Computed values

With r²SCAN, we obtain for interstitial boron in alpha-quartz SiO2 [No. 154] (charge -1) (remark: such values missed their lab check; the frozen core may make Si's shifts 10 to 20% too large) a Si 2p EB(defective) − EB(pristine) in the initial-state picture for an atom 2.3 Å from the defect centre of -1.91 eV, a Si 2p binding energy shift from the defect-free crystal in the initial-state approximation, for one atom 2.4 Å from the defect centre (lower value of 2 site types at this distance) of -1.70 eV, a Si 2p BE shift vs. defect-free bulk in the initial-state approximation (single atom 2.4 Å from the defect centre, higher-valued of 2 environments at this distance) of -1.02 eV, a Si 2p EB(defective) − EB(pristine) in the initial-state picture for an atom 3.5 Å from the defect centre of -0.94 eV and a Si 2p EB(defective) − EB(pristine) in the initial-state picture for an atom 5.5 Å from the defect centre of -1.17 eV.
Calculations on a germanium substitutional paired with a nitrogen substitutional in Si (charge -1) with r²SCAN (remark: such values missed their lab check; one k-point can split like atoms by about 0.3 eV; the frozen core may make Si's shifts 10 to 20% too large) yield an initial-state Si 2p core-level binding-energy shift relative to the perfect crystal, averaged over 3 atoms 2.4 Å from the defect center of 0.59 eV, an initial-state Si 2p core-level binding-energy shift relative to the perfect crystal, averaged over 3 atoms 3.3 Å from the defect center of -0.48 eV, an initial-state Si 2p core-level binding-energy shift relative to the perfect crystal, averaged over 5 atoms 3.7 Å from the defect center of -0.10 eV, an initial-state Si 2p core-level binding-energy shift relative to the perfect crystal, averaged over 3 atoms 4.5 Å from the defect center of -0.35 eV and an initial-state Si 2p core-level binding-energy shift relative to the perfect crystal, averaged over 2 atoms 5.3 Å from the defect center of -0.37 eV.